Simulation summary

Q: What does transition-state theory on rev-vdW-DF2//r2SCAN+rVV10 give for the reaction MoCl5 → MoCl4* + Cl* at a full inhibitor layer of trichloro(propyl)silane (bound by Si(nPr)Cl3 → SiC3H7* + 3 Cl*; 1.3 per nm²) on pristine W(110) (in-plane cell area 1.48 nm², pressure of the gas 10 Pa) (remark: not checked against measurements; from a constrained structure, not a true saddle; the inhibitors move aside, over an unknown barrier; with estimated vibrations)?
A: The base-10 logarithm of the reactive sticking coefficient, 400 °C is 0.0.

Q: What does PBEsol ΔSCF on r2SCAN+rVV10 geometries give for a surface Ga atom (bonded to 4 O, and to N of the adsorbate; 1.7 Å below the adsorbate-free surface's top heavy atom) beside intact adsorbed HfCp(NMe2)3 on bare amorphous InGaZnO4 substrate (at a coverage of 0.86/nm²) (remark: its lab check passed, but had no case like this; one small patch, and a learned potential made the glass)?
A: The Ga 2p3/2 binding energy shift relative to the substrate peak is -0.19 eV.

Task: estimate the HSE06 result for hydrogen in an interstitial position in zeta-Nb2O5 (remark: a lower state may be missing; not checked against measurements).
Answer: E_ZPL (hole capture, initial charge 0) 3.66 eV, relaxation energy E_rel (hole capture, initial charge 0) 0.76 eV, mean energy of the phonons coupled to hole capture by a centre of charge 0 93 meV, lower-bound estimate of the Huang–Rhys parameter S for hole trapping in charge state 0 8.1, ΔE_b (classical, nonradiative hole capture, q = 0) 2.76 eV and vertical emission energy for radiative hole capture by the 0 state 2.90 eV

Task: estimate the r2SCAN-D4//ωB97X-D3(BJ) result for the gas-phase dissociative ionization e⁻ + Si(OMe)2(OtBu) → Si(OMe)2⁺ + OtBu + 2 e⁻ (remark: not checked against measurements).
Answer: reaction threshold energy from thermochemistry at 0 K 11.26 eV

Task: estimate the r2SCAN+rVV10 result for pseudomorphic V on clean cubic TaN(100) (2 atomic layers) (remark: a soft, vacancy-free slab, unlike the real crystal; the slab's layers can slide, which moves energies by 0.2 eV).
Answer: WF 3.77 eV, nearest-neighbour distance between first-layer atoms and substrate N atoms 2.05 angstrom, net Bader charge per atom of the first layer 0.27 e, abs(μ_spin) per atom (Hirshfeld, top layer) 1.09 Bohr magnetons and E_d − E_F of the surface layer 0.73 eV

Q: What does HSE06-D3//r2SCAN+rVV10 give for InMe3 adsorbed on chlorinated rutile TiO2(110), with 2.6 terminal Cl and 2.6 bridging Cl per nm² (coverage 0.87 per nm², intact) (remark: not checked against measurements; partly dissociated, with a bond stretched by over 18%; depends on the slab's thickness; at best metastable, as a reacted form is lower in r2SCAN+rVV10)?
A: The adsorption energy, defined as E(adsorbate/surface) − E(surface) − E(free adsorbate) is -1.49 eV.

Task: estimate the RPBE//r2SCAN+rVV10 result for the etch step F(g) → F (on its neighbour Si), with the surface's Si-Si parted (the first reaction of F• near the Ge-Si dimer bond of (*Ge)2(*SiF)GeF) on Si0.5Ge0.5(100) 2×1 with a single F bonded to each dimer atom (A = 1.22 nm² per surface cell) (remark: not checked against measurements; a structure isn't fully relaxed; its electronic state is in doubt; one random arrangement of the alloy).
Answer: ΔE_rxn (separated reactants → product) -3.48 eV

Task: estimate the r2SCAN result for an O vacancy near the interface of amorphous Al2O3 on amorphous In3GaZn2O8 (2.8 Å into the amorphous In3GaZn2O8 from interface 2, at a site bonded to 1 Ga + 1 In + 1 Zn, Fermi level at the VBM of amorphous In3GaZn2O8, against O2 molecules) (remark: one site in one model; not converged with the cell's size; not checked against measurements).
Answer: ΔH_f (q = +1) 2.28 eV